Calculated properties

Formula, Symmetry, System, Method, Result
Cu3Ni2Pt, Cm, "(010) slab, 3.9 Å film", HSE06, density of states within about 0.2 eV of the Fermi level 0.258 states/eV per atom; largest spin moment on one atom 0.990 μB
Zn2Pt2Ba, I4/mmm, -, r²SCAN+SOC, density of states within about 0.2 eV of the Fermi level 0.375 states/eV per atom
ordered Sr2.5Ca0.5Zn2, P4/mmm, "(110) slab, 10.9 Å film", MS-PBEl, density of states within about 0.2 eV of the Fermi level 0.990 states/eV per atom
AgAuZr2, P4/mmm, "(110) slab, 8.6 Å film", r²SCAN+SOC, density of states within about 0.2 eV of the Fermi level 1.144 states/eV per atom